aluminum impurity at the CSL Σ9 (221)[1-10] symmetric tilt boundary in fcc copper, most stable site, one solute atom per 0.77 nm² by r2SCAN meta-GGA → d_min(Al-Cu) at the Al solute 2.49 angstrom, Bader charge of the aluminum solute 1.70 e, Voronoi volume of the Al solute 12.4 Å³